compound  case  functional  remark  isotropic hyperfine parameter a for ²⁷Al [MHz]  axial hyperfine coupling constant b of ²⁷Al with A∥ = a + 2b [MHz]
α-Al2O3  nearest-neighbor N_O–C_O pair, charge 0, spin 1/2, about C1 symmetry, nucleus: Al with 5 O at 1.87 to 2.00 Å and 1 C at 2.04 Å, 2.04 Å from the atom with the most spin  PBEsol on HSE06 geometries  the isotropic part lacks core polarization  41.6  5.74